DFT results

We ran rVV10 on AsClSe [#156] (under biaxial strain of +3% in the (0001) plane, other dimensions fixed) and found that its strain-induced change in total energy is 13.97 meV atom⁻¹ and its avg. in-plane stress (+ = tension) is 2.840 GPa. We ran LDA on Cs2H4Mg [#139] (+0.8% [100] uniaxial strain) and found that its strain-induced change in total energy is 0.100 meV atom⁻¹ and its σ (uniaxial, tension positive) is 0.308 GPa. When monoclinic wolframite-type copper(II) tungstate (under biaxial strain of +3% in the (010) plane, other dimensions fixed) is calculated with r2SCAN (remark: not the ground state; doubtful: two programs disagree under PBEsol), the strain-induced change in total energy is 17.54 meV atom⁻¹ and the avg. in-plane stress (+ = tension) is 7.996 GPa. When Al4P3Sb [#38] (+2% [100] uniaxial strain) is calculated with PBEsol, the strain-induced change in total energy is 2.917 meV atom⁻¹ and the σ (uniaxial, tension positive) is 2.080 GPa. When AlGaSSe2 [#9] (biaxially strained by -1.5% in the (001) plane) is calculated with OFR2, the strain-induced change in total energy is 4.006 meV atom⁻¹ and the avg. in-plane stress (+ = tension) is -1.484 GPa. We ran r2SCAN on GeLi2MgTe4 [#82] (biaxially strained by +1% in the (001) plane) and found that its strain-induced change in total energy is 0.464 meV atom⁻¹ and its avg. in-plane stress (+ = tension) is 0.230 GPa. When MgBeGe2P4 [I-4] (-3.6% biaxial strain in the (001) plane, other dimensions held) is calculated with PBEsol, the strain-induced change in total energy is 29.57 meV atom⁻¹ and the avg. in-plane stress (+ = tension) is -7.271 GPa. When H6Mg2Sr [#162] (biaxially strained by -2.25% in the (11-20) plane) is calculated with r2SCAN, the strain-induced change in total energy is 2.912 meV atom⁻¹ and the avg. in-plane stress (+ = tension) is -1.637 GPa. We ran r2SCAN on KS2Y [#166] (biaxially strained by -1% in the (11-20) plane) and found that its strain-induced change in total energy is 1.659 meV atom⁻¹ and its avg. in-plane stress (+ = tension) is -1.039 GPa. We ran PBEsol on GaNiTa [#216] (biaxially strained by +2% in the (001) plane) and found that its strain-induced change in total energy is 12.01 meV atom⁻¹ and its avg. in-plane stress (+ = tension) is 6.158 GPa. When BeTe4Zn3 [#215] (biaxially strained by +1.5% in the (001) plane) is calculated with BLYP+D3(BJ)-ATM, the strain-induced change in total energy is 2.549 meV atom⁻¹ and the avg. in-plane stress (+ = tension) is 1.012 GPa. When AlAs4Ga4P [#160] (biaxially strained by -1.5% in the (0001) plane) is calculated with GFN1-xTB (tight binding), the strain-induced change in total energy is 4.275 meV atom⁻¹ and the avg. in-plane stress (+ = tension) is -2.026 GPa.